We ran DFT (LDA) on ZnSc₂S₂Se₂ (space group Cmm2, no. 35) (on the lattice of ZnAl2S2Se2) and found that its lowest optical phonon frequency at Γ (imaginary shown as negative) is 16.12 1/cm.